Simulation summary

When PF4Br [P4/nmm] is calculated with DFT-PBE, the volume is 19 A^3/atom.